Computed values

Task: estimate the GGA-PBEsol result for AgCu4NiSn2 (space group R3m) (at 4 GPa).
Answer: relative volume variation -2.794 %